Calculated properties

formula	case	functional	heat of solution of V [eV]	heat of solution of V at saturation [eV]	change of volume by one atom of V [Å³]
CrB-type zirconium monosilicide	isolated V solute atom	r2SCAN	-0.01	1.23	-8.2